First-principles data

LiCaGaF6(11-20) (space group P312, no. 149), 10.2 Å film
functional: r²SCAN
specific surface energy: 0.78 J/m^2